Se on P's site next to a vacancy of In in zinc-blende InP in F-43m (charge -2, atom: P with 3 In at 2.52 to 2.53 Å, 2.2 Å from the defect) was studied in HSE06 ΔSCF on r2SCAN geometries (remark: such values missed their lab check, which had only other elements; one k-point can split like atoms by about 0.3 eV), where its core-level P 2p binding-energy shift (relative to the perfect crystal) equals -1.06 eV.